DFT results

Within scalar-relativistic MP2, an isolated Li⁰–Y⁰ atom pair (lowest electronic state found, head-on collision, by centre-of-mass energy) (remark: not checked against measurements) is found to have a distance of closest approach (at 1 eV) of 2.079 Å, a distance of closest approach (at 30 eV) of 1.027 Å, a distance of closest approach (at 100 eV) of 0.725 Å, a distance of closest approach (at 300 eV) of 0.501 Å, a distance of closest approach (at 1000 eV) of 0.3069 Å and a distance of closest approach (at 3000 eV) of 0.1764 Å.

Within scalar-relativistic MP2, an isolated As⁰–Tc⁰ atom pair (lowest electronic state found, head-on collision, by centre-of-mass energy) (remark: not checked against measurements; less sure, as one determinant describes the pair poorly) is found to have a distance of closest approach (at 100 eV) of 1.103 Å.

Within scalar-relativistic MP2, an isolated pair of neutral B and Cd atoms (lowest electronic state found, head-on collision, by centre-of-mass energy) (remark: not checked against measurements) is found to have a distance of closest approach (at 1000 eV) of 0.3917 Å and a distance of closest approach (at 3000 eV) of 0.2491 Å.

an isolated Cr⁰–Os⁰ atom pair (lowest electronic state found, head-on collision, by centre-of-mass energy) was studied in scalar-relativistic CCSD(T) (remark: not checked against measurements; lacks spin-orbit coupling, which matters here; less sure, as one determinant describes the pair poorly), where its distance of closest approach (at 1 eV) equals 1.624 Å, its distance of closest approach (at 3 eV) equals 1.552 Å and its distance of closest approach (at 10 eV) equals 1.423 Å.

an isolated pair of neutral Be and Hg atoms (lowest electronic state found, head-on collision, by centre-of-mass energy) was studied in scalar-relativistic Hartree-Fock (remark: not checked against measurements), where its distance of closest approach (at 1000 eV) equals 0.4005 Å and its distance of closest approach (at 3000 eV) equals 0.256 Å.

an isolated As⁰–Bi⁰ atom pair (lowest electronic state found, head-on collision, by centre-of-mass energy) was studied in scalar-relativistic ωB97M-V (remark: not checked against measurements; lacks spin-orbit coupling, which matters here), where its distance of closest approach (at 1 eV) equals 1.911 Å, its distance of closest approach (at 3 eV) equals 1.839 Å, its distance of closest approach (at 10 eV) equals 1.680 Å, its distance of closest approach (at 30 eV) equals 1.467 Å and its distance of closest approach (at 100 eV) equals 1.192 Å.

Within scalar-relativistic LDA, an isolated Na⁰–Cr⁰ atom pair (lowest electronic state found, head-on collision, by centre-of-mass energy) (remark: not checked against measurements) is found to have a distance of closest approach (at 1 eV) of 1.891 Å, a distance of closest approach (at 3 eV) of 1.681 Å, a distance of closest approach (at 10 eV) of 1.393 Å, a distance of closest approach (at 30 eV) of 1.138 Å, a distance of closest approach (at 100 eV) of 0.857 Å and a distance of closest approach (at 300 eV) of 0.606 Å.

Within scalar-relativistic PBE0, an isolated neutral Hf–Hf atom pair (lowest electronic state found, head-on collision, by centre-of-mass energy) (remark: not checked against measurements) is found to have a distance of closest approach (at 300 eV) of 0.968 Å, a distance of closest approach (at 1000 eV) of 0.747 Å and a distance of closest approach (at 3000 eV) of 0.570 Å.